Computed values

GaInSSe$_{2}$ in No. 160 was studied in rev-vdW-DF2, where its calculated band gap equals 0.40 eV.

The (110) surface of Ga2SiS in I-42d (5.9 Å film) was studied in HSE06 hybrid DFT, where its mean distance to the nearest neighbour equals 2.382 Å, its distance between the film's outermost nuclei equals 5.078 Å and its shortest distance between two atoms equals 2.339 Å.